First-principles data

Crystal  Space group  Case  Method  Result
K₂UTcO₆  Fm-3m  -  HSE06  atomic volume 13.5 Å³/atom
RuBe₂  P4/nmm  -  r²SCAN  rigidity modulus 96 GPa; elastic modulus 248 GPa
P₃O₂F₁₁  P1  without spin polarization  r2SCAN+D4  theoretical minimum direct energy gap 7.06 eV
La₃IrO₇  Cmcm  -  r2SCAN+rVV10  atomic volume 14.3 Å³/atom